Computed values

Crystal, Space group, Theory, Average LO phonon energy [meV]
CdInBr3, Pnma, r2SCAN+rVV10 and r2SCAN, 15
cubic FeZrTe, F-43m, r2SCAN, 39